{"formula": "N on O's site in amorphous InGaZnO4 of low density (4.75 g/cm³)", "case": "at an O site originally bonded to Ga at 1.84 Å, In at 2.04 Å, In at 2.11 Å", "xc": "HSE06", "remark": "a learned potential made the glass; not checked against measurements, and a related check on crystals missed; a single hole may be bound too weakly; one site in one model", "donor ionization energy (+/0) [eV]": 1.58, "(0/-) CTL below the CBM [eV]": 0.70, "(+/0) CTL above the VBM [eV]": 0.94, "acceptor ionization energy (0/-) [eV]": 1.82}